Calculated properties

When Zn5Ag (Cmmm) (-0.75% uniaxial strain along [010]) is calculated with r2SCAN+rVV10, the calculated energy gap is 0.0 eV.